{"formula": "Cd3HgTe4(010) surface", "sg": "Cm, No. 8", "case": "t_film = 6.9 Å", "xc": "PBEsol", "E_surf [J m-2]": 0.23}
{"formula": "PtSn4", "sg": "Ccce, No. 68", "case": "palladium substitutional on platinum, 16.7% Pd-doped", "xc": "r2SCAN", "DOS near E_F (about ±0.4 eV) [states/eV per atom]": 0.335}
{"formula": "Al2InN3(10-10) surface", "sg": "P-3m1, No. 164", "case": "t_film = 13.1 Å", "xc": "PBE", "work function φ [eV]": 4.44}
{"formula": "Zn4GeSiO8", "sg": "I-4, No. 82", "case": "neutral germanium-on-zinc antisite, 28 atoms per supercell, pure elements as reference", "xc": "MACE-MPA-0 (machine-learned potential)", "E_f [eV]": 1.83}
{"formula": "SnGeSi2O8", "sg": "C2", "xc": "PBE", "a-axis lattice constant [angstrom]": 7.292, "cell parameter along the b axis [angstrom]": 7.273, "lattice constant c [angstrom]": 7.361, "mass per unit volume [g cm⁻³]": 3.195, "⟨d_NN⟩ [angstrom]": 1.674, "average distance between Sn and its 4 nearest neighbours [angstrom]": 1.956}
{"formula": "NbC", "sg": "F-43m", "case": "(110) surface, 8.6 Å film", "experiment": "NbC (Fm-3m): mean surface energy 2.35 J/m²", "xc": "LDA", "E_surf [J m-2]": 2.43}
{"formula": "TaZrN", "sg": "P4/nmm, No. 129", "xc": "PBE", "remark": "doubtful: it includes the strain energy of another functional's geometry", "ΔH_f [eV atom⁻¹]": -0.84}
{"formula": "B20 CoSi", "sg": "P213, No. 198", "xc": "r2SCAN", "atomic volume [Å^3/atom]": 10.5}
{"formula": "WGeSi", "sg": "I4mm", "case": "Sb substituting for Si, 1 in 9", "xc": "r2SCAN", "remark": "doubtful: it includes the strain energy of another functional's geometry", "substitutional energy [eV]": 2.30}
{"formula": "Hg2SeTe(11-20) surface", "sg": "P3m1, No. 156", "case": "t_film = 6.6 Å", "xc": "RPBE+D3(BJ)", "conduction band minimum below the vacuum level [eV]": 3.75}
{"formula": "Hf3CN2", "sg": "P-3m1, No. 164", "xc": "PET-OMAD-S (machine-learned potential)", "compression modulus [GPa]": 252}
{"formula": "Cu2InAlSe4(11-20) surface", "sg": "P-3m1, No. 164", "case": "t_film = 9.9 Å", "xc": "PBE", "conduction band minimum below the vacuum level [eV]": 4.91}
{"formula": "lautite (CuAsS)", "case": "(100) face, t_film = 16.9 Å", "xc": "LDA", "conduction band minimum below the vacuum level [eV]": 4.47}
{"formula": "baddeleyite-type TaNO(001) surface", "case": "t_film = 5.2 Å", "xc": "PBE", "⟨d_NN⟩ [angstrom]": 1.929, "slab thickness between the outermost nuclei [angstrom]": 4.545, "shortest interatomic distance d_min [angstrom]": 1.909}
{"formula": "Al2O3", "sg": "R-3", "case": "(11-20) surface, 4.8 Å film", "experiment": "Al2O3 (phase not stated): mean surface energy 0.905 J/m² (face)", "xc": "PBE", "remark": "doubtful: it includes the strain energy of another functional's geometry", "E_surf [J m-2]": 1.46}
{"formula": "ZrTiN(100) surface", "sg": "Pmn21, No. 31", "case": "t_film = 6.4 Å", "xc": "PBE", "E_surf [J m-2]": 2.21}
{"formula": "PbSi2Ge3", "sg": "P3m1, No. 156", "case": "+0.75% biaxial strain in the (0001) plane ({111} of the parent cubic lattice)", "xc": "r2SCAN", "DOS near E_F (about ±0.4 eV) [states/eV per atom]": 0.121}
{"formula": "Co(110) surface", "sg": "Fm-3m, No. 225", "case": "t_film = 4.9 Å", "xc": "PBEsol", "DOS near E_F (about ±0.2 eV) [states/eV per atom]": 1.178, "spin polarization near the Fermi level [%]": -69.98, "highest spin magnetic moment among all atomic sites [μB]": 1.813}
{"formula": "Si2GeSn(11-20) surface", "sg": "P3m1, No. 156", "case": "6.1 Å film with H-terminated surfaces", "xc": "PBE", "ionization potential [eV]": 5.03}
{"formula": "Sr3In6PbAs5", "sg": "P31m", "case": "close pair", "xc": "SCAN", "remark": "doubtful", "total spin moment m_s of the cell [μB]": 0.340, "highest spin magnetic moment among all atomic sites [μB]": 0.054}
{"formula": "CaBe2AsP", "sg": "C2/m, No. 12", "xc": "PBE+D3", "atomic volume [Å^3/atom]": 16.4}
{"formula": "Sn4Ge7Si", "sg": "P3m1, No. 156", "case": "neutral tin monovacancy (site 3 of 4), 36 atoms per supercell, pure elements as reference", "xc": "PET-OMAD-S (machine-learned potential)", "E_f [eV]": 2.03}
{"formula": "CrFeTe2(010) surface", "sg": "Imm2, No. 44", "case": "t_film = 11.4 Å", "xc": "PBE", "net magnetization [Bohr magnetons per atom]": 1.66}
{"formula": "anti-ThCr2Si2-type La2BiO2(100) surface", "case": "t_film = 4.1 Å", "xc": "RPBE+D3", "work function φ [eV]": 3.41}